Calculated properties

DFT-HSE06 predicts that the complex formed by C incorporated on the N sublattice and Si incorporated on the B sublattice in h-boron nitride [No. 194] (at the measured lattice, charge +1, spin 1/2, about Cs symmetry, nucleus: B with 2 N at 1.43 to 1.44 Å and 1 C at 1.51 Å, 1.51 Å from the atom with the most spin, mean of 2 alike) (remark: in a test radical the isotropic part was over 25% off the all-electron value) has an isotropic ¹¹B hyperfine coupling constant of -20.2 MHz and a b(¹¹B) (A∥ = a + 2b) of 2.31 MHz.
PBEsol on r2SCAN geometries predicts that Li dissolved in MoC (molybdenum monocarbide) [No. 187] (chemical potentials bounded by the elemental phases or spontaneous vacancy formation, competing compounds not considered) (remark: the same calculation in r2SCAN missed its lab check) has an equilibrium E_a for Mo-vacancy-assisted diffusion from the ground-state site, Mo-rich of 10.07 eV and an equilibrium E_a for Mo-vacancy-assisted diffusion from the ground-state site, C-rich of 9.17 eV.
RPBE//rev-vdW-DF2 gives Rh(cod)Cp adsorbed on Rh(100) (cod: 1,5-cyclooctadiene) (remark: the same calculation in rev-vdW-DF2 missed its lab check) a formation energy (against Rh(cod)Cp(g)) of -0.28 eV and a formation energy, ΔE_form, using solid Rh, CH₄ gas and H₂ gas as references of 15.56 eV.
ωB97M-V//ωB97X-D3(BJ) gives the reactant complex (RC) for the abstraction Zn(C₂H₅)₂(g) + O(g) → Zn(CH₃CH)(C₂H₅)(g) + OH(g) (triplet electronic state) (remark: not checked against measurements) a H − H(separated reactants) at 298 K of -116.5 kJ/mol.
DFT-r2SCAN gives cleavage through a sheet of Ta on Mo sites in the (100) plane of Mo [Im-3m] (2.52 Ta per nm² or 1 per 4 primitive cells of the plane, neutral cell, cut between atomic planes 1.58 Å apart, with Ta on the relaxed surface after cleaving) (remark: may be of another magnetic state; r2SCAN probably overstates the clean faces' magnetism) a Bader charge on Ta of 0.35 e, a closest Ta-Mo contact of 2.569 angstrom and a signed perpendicular distance Δz of Ta above the outermost atom of the host of 0.07 angstrom.
DFT-HSE06 gives near-interfacial V_O defect with one F atom added, a-ZrO₂ on a-Al₂O₃ (a-Al₂O₃ side of interface 1, d = 0.9 Å) (remark: one site in one model; includes a wider rearrangement of the stack; a lower structure may be missing; not checked against measurements) a reaction energy for defect passivation using F₂ molecules as source or sink of atoms, Fermi level at the middle of the amorphous ZrO₂ band gap (exothermic negative) of -4.20 eV and a passivation reaction energy at the midgap Fermi level of amorphous ZrO₂, HF consumed and 1/2 H₂ formed (negative if exothermic) of -1.30 eV.
PBEsol on rescaled r2SCAN geometries gives a suspended (110)-oriented film, 0.85 nm in thickness, of AlOs [No. 221] (4-monolayer film, J ∥ [1-10], 300 K) (remark: not checked against measurements) a G_ball/W of 10.8 G₀/nm, a ballistic conductance per unit cross-sectional area of 0.990 ×10¹⁵ S/m², a ratio of ballistic conductance per cross-sectional area to that of the bulk of 0.722 and a σ/σ_bulk in the constant relaxation time approximation with τ = τ_bulk of 0.533.
DFT-PBEsol predicts that a 2-atom Zn cluster on bare ZrN(100) (unreacted with the surface) (remark: the same calculation in r2SCAN+rVV10 missed its lab check; the program warned about an electronic state; the heaped form may be barely stable, or a saddle) has an energy of the heaped or upright form relative to the flat-lying form of 0.99 eV.